Calculated properties

Crystal & Space group & Case & Functional & Remark & Result \\
\hline
aminated monoclinic HfO2(001), with 3.8 bridging NH2 and 3.8 bridging OH per nm² & - & those unreacted O-H bonds that were held in place (1 per cell) around the step N-H* + MoO2Cl2 → N-MoO2Cl* + HCl, 1.1 nm² cell & finite-field PBEsol & not checked against measurements; each bond is taken as a local mode & sum of the infrared intensities of their stretching vibrations before the step, for light polarized along the surface normal 1 km/mol \\
MgAl2O4 spinel & Fd-3m & Si on Al's site & DD-RSH-CAM & a lower state may be missing; a further charge may be stable; this method missed its lab check & highest stable charge state 1 e; lower limit of the stable charge states -1 e \\
individual V atom on the (111) surface of Ni & - & - & r²SCAN+rVV10 & this method missed its lab check on barriers; functionals disagree on its spin & activation energy for adatom hopping along the easiest direction 0.075 eV \\
NiSi (nickel monosilicide) & #62 & As–O complex, with As substituting for Si and O sitting off-center in the Ni vacancy,, isostructural with MnP, 96 atomic sites per supercell & RPBE on rescaled r²SCAN geometries & not checked against measurements; may include binding to the vacancy beside O; only an order of magnitude, with no vibrational entropy & base-10 logarithm of the mass-action constant for pair formation at 100 °C (dilute solution, concentrations per host atom) 6.8; base-10 logarithm of the mass-action constant for pair formation at 400 °C (dilute solution, concentrations per host atom) 3.9 \\
Pt2Si (diplatinum silicide) & #139 & (011)[11-1] shear loading, all other σ_ij = 0 & DFT-r2SCAN & - & relative volume change at 1.4% shear strain -0.1 %; relative volume change at 2.4% shear strain -0.1 %; relative volume change at 3% shear strain -0.1 %; relative volume change at 3.5% shear strain -0.2 %; relative volume change at 4.4% shear strain -0.2 %; relative volume change at 5.2% shear strain -0.2 % \\
Pca2₁ ZrO2 with 6.25% Lu on cation sites, compensated by vacancies on 1.56% of O sites & - & uniform cation-plane-crossing switching path through Pbcm (oxygen crosses), (001) film, ε_biax = +2%, one quasirandom Zr30Lu2O63 cell & r²SCAN+rVV10 & - & V‡ per cation site 33.94 Å³; theoretical band gap (at the transition state) 3.25 eV \\
NH2/NH-terminated amorphous Si3N4 (4.3 NH2/nm², 4.3 NH/nm²) & - & band of the Si-N stretch of NH2 bonded to Si (mixed with the motion of the slab's own bonds; the higher in wavenumber of 2 such; 4 modes per cell) at the reacting site before the step N-H* + SiMe3(NMe2) → N-SiMe3* + HNMe2, A_cell = 1.2 nm² & r²SCAN+rVV10 & such values missed their lab check in r2SCAN+rVV10; one small patch, and a learned potential made the glass & intensity-weighted average harmonic wavenumber 863 cm⁻¹; ν̃_harm with H replaced by ²H 792 cm⁻¹ \\
Al4Sb3As & #215 & point defect C_i, ordered alloy & DD-RSH-CAM & a lower state may be missing; spin-orbit coupling matters here, and is left out; this method missed its lab check & (+/0) charge transition level above the VBM 0.35 eV; (+/0) charge transition level below the CBM 1.13 eV; (0/-) charge transition level above the VBM 0.88 eV; (0/-) charge transition level below the CBM 0.59 eV; (-/2-) charge transition level above the VBM 1.14 eV; (-/2-) charge transition level below the CBM 0.33 eV \\
amorphous CaMgSi2O6 network & - & one triplet O2 molecule, lowest-energy interstitial site of one cell, centre 2.45 Å from the nearest pristine host atom, shortest nonbonded contact O···O 2.63 Å & r²SCAN+rVV10 & not checked against measurements; a learned potential made the glass; the search can miss sites where the gas takes an electron or reacts & binding energy of the dissolved species in the host (free gas as zero, negative if bound) -0.08 eV; zero-point correction to the dissolution energy 0.04 eV \\
HfZrO4 & Pc & La on Zr's site next to W on Hf's site, polar orthorhombic phase, Hf and Zr in alternate (001) planes, charge 0, spin 1/2, about C1 symmetry, nucleus: O with 1 W at 1.98 Å, 2 Zr at 2.15 to 2.27 Å and 1 Hf at 2.38 Å, 1.98 Å from the atom with the most spin & DFT-HSE06 & - & a_iso(¹⁷O) 1.46 MHz; ¹⁷O anisotropic hfi parameter (A∥ − a)/2 -4.63 MHz; nuclear quadrupole coupling constant of ¹⁷O -2.56 MHz; η 0.70; spin density integrated over the atom's Voronoi cell 0.028 electrons; atomic p spin population ρ_p (PAW sphere) 0.004 electrons \\
single Co atom adsorbed on a pseudomorphic Ir bilayer on Rh(111) & - & - & DFT-PBEsol & the same calculation in r2SCAN+rVV10 missed its lab check on metal adatoms; the added element's arrangement is assumed & adsorption energy relative to the free atom (negative = bound) -4.685 eV \\
cleavage of the Si–H bond in SiH(SiH3)(OH)-H (Si cluster model) by aqueous OH⁻ & - & 1 M etchant, 3 more waters treated explicitly, associative channel & ωB97M-V/C-PCM//B3LYP-D4 & this method missed its lab check & Gibbs free energy of association of the separated reactants into the reactant complex at 25 °C -16.9 kJ mol⁻¹; activation free energy from the separated reactants to the first transition state (Si–O bond formation) at 25 °C 31.3 kJ mol⁻¹; relative Gibbs energy of intermediate 1 (adduct, 25 °C, separated reactants = 0) 8.1 kJ mol⁻¹; ΔG of TS2 vs. separated reactants (Si–H cleavage, 25 °C) 34.1 kJ mol⁻¹; relative free energy of the bond-cleaved second intermediate bearing a new group on its center (25 °C, sum of isolated reactants set to zero) 10.0 kJ mol⁻¹; G(product complex) − G(separated reactants) at 25 °C -88.6 kJ mol⁻¹ \\
O vacancy with 2 neighboring O replaced by 2 N, near the a-ZrO2/a-Al2O3 interface & - & 0.1 angstroms inside the Al2O3 (amorphous) from interface 1 & DFT-HSE06 & one site in one model; involves a charge at which two N have bonded as N2 or its anion; a nearby site is lower; a lower state of another sort isn't counted; includes a wider rearrangement of the stack; an unsure charge correction; this method missed its lab check & thermodynamic transition level ε(+6/+4) relative to the valence band maximum of amorphous ZrO2 2.19 eV \\
bare Al(111) & - & C atom (in C4F4; bonded to F and 2 C; C-F 1.34 Å, C-C 1.35 to 1.48 Å) of reacted hexafluorobutadiene (split into 2 × F (on Al) and C4F4 (on Al)), coverage 0.91 per nm² & r²SCAN+rVV10 & other products may be lower & height z (z = 0 at the top heavy atom of the adsorbate-free surface) 3.0 Å \\
amorphous oxide of In and Zn in the atomic ratio 2:1 & - & O atom (bonded to 4 In at 2.10 to 2.26 Å), no defects, quench #6 & HSE06 on r²SCAN geometries & such values missed their lab check; a learned potential made the glass & oxygen-17 quadrupolar coupling C_Q 4.08 MHz \\
gas-phase abstraction Sc(Me-amd)3 + H → Sc(CH3NC(CH3)NCH2)(Me-amd)2 + H2 & - & Me-amd: N,N'-dimethylacetamidinate & ωB97X-D3(BJ) & - & ΔS of reaction at 1 bar and 298 K 20.9 J/(mol K); zero-point vibrational energy contribution to the heat of reaction -9.0 kJ mol⁻¹ \\